DFT results

Cu2ZnSiS4 (P21/m) by r²SCAN+rVV10 -> rigidity modulus 24 GPa, E-modulus 62 GPa
GeOsSe (Pmn2<sub>1</sub>) by r²SCAN+rVV10 -> E<sub>f</sub> -0.2 eV per atom
O<sub>7</sub>Ti<sub>2</sub>W (C2/m) by r²SCAN+U -> E<sub>f</sub> -2.8 eV per atom
AgAsCsPaSe<sub>2</sub> (Cmcm) by r²SCAN -> magnetic moment per atom 0.0 Bohr magnetons per atom
K12BaY13BiS25 (P1) by r²SCAN -> E<sub>f</sub> -2.1 eV per atom
beta-Ga2Se3 (Cc) by HSE06 -> magnetic moment per atom 0.0 Bohr magnetons per atom
Ca4NiSn8P8 (R-3m) by r²SCAN -> E<sub>f</sub> -0.5 eV per atom
B<sub>12</sub>Ba<sub>3</sub>Se<sub>2</sub> (I4/mmm) by HSE06 -> calculated band gap 0.8 eV